First-principles data

## DyCu2Si2 in I4/mmm, (100) facet, thickness t = 3.9 Å
PBEsol+SOC results
net moment: 0.94 μB/atom

## Sn<sub>2</sub>Ge<sub>2</sub>Si<sub>3</sub> in P1, Sb<sub>Si</sub> (site 5 of 6), on 1 of 12 sublattice sites
r2SCAN meta-GGA results
remark: doubtful
substitution energy: 0.73 eV

## molybdenum vanadium sulfide (MoV<sub>3</sub>S<sub>8</sub>) in P1, As<sub>S</sub> (site 5 of 8), on 1 of 16 sublattice sites
r2SCAN+D3(BJ) results
density of states within about 0.4 eV of the Fermi level: 0.401 states/eV per atom
spin polarisation near the Fermi level: -1.50 %
net spin moment of the cell: 5.152 μB
largest spin moment on one atom: 1.109 μB

## Mg<sub>2</sub>SiO<sub>4</sub> in Fd-3m, Zn<sub>Si</sub>, on 1 of 8 sublattice sites
r2SCAN meta-GGA results
net spin moment of the cell: 2 μB
largest spin moment on one atom: 0.296 μB

## ordered Cd<sub>0.8</sub>Hg<sub>0.2</sub>S<sub>0.8</sub>Se<sub>0.2</sub> in Imm2, (100) facet, film 8.3 angstroms in thickness
optB88-vdW results
remark: doubtful: it includes the strain energy of another functional's geometry
surface energy: 0.48 J/m2

## AgGaS2 in Pna21
r2SCAN meta-GGA results
mean electron mass: 0.18 m_e

## Ti3Pt2PdZnIn2 in Amm2, neutral C interstitial, 27-atom cell, from the pure elements
r2SCAN meta-GGA results
defect formation energy: 1.03 eV

## Nb-Mo compound NbMo<sub>2</sub> in I4/mmm, (110) facet, film 6.7 angstroms in thickness
BLYP results
work function: 3.84 eV

## Sr-Au-Ag compound SrAuAg in P-6m2, (11-20) facet, film 4.7 angstroms in thickness
rMS-RPBEl results
density of states within about 0.2 eV of the Fermi level: 0.467 states/eV per atom

## Zr<sub>2</sub>FePtSbAs in Cc
MACE-MPA-0 (machine-learned potential) results
energy of formation: -0.74 eV/atom

## SnTeS<sub>4</sub> in P2/m, sheet, 2 layers thick
PBEsol+D3(BJ) results
calculated smallest direct gap: 1.118 eV

## Co-Pt-Ni compound Co<sub>3</sub>PtNi<sub>2</sub> in C2/m, (110) facet, film 9.7 angstroms in thickness
r2SCAN meta-GGA results
mean distance to the nearest neighbour: 2.403 Å
distance between the film's outermost nuclei: 8.671 Å
shortest distance between two atoms: 2.334 Å

## Ta-V-Cu compound TaVCu in Cmmm
r2SCAN meta-GGA results
energy of formation: 0.06 eV/atom

## Bi2Ge3O9 in P63/m, Br substituting for O (next to 1 Ge), 1 in 18
DFT (PBEsol) results
net spin moment of the cell: 1 μB
largest spin moment on one atom: 0.143 μB

## ordered InSiTe<sub>2.5</sub>S<sub>0.5</sub>, sheet
DFT (PBEsol) results
hole mass (harmonic mean over directions): 0.206 m_e

## TiPtAuCu in I-4m2
r2SCAN meta-GGA results
calculated band gap: 0.00 eV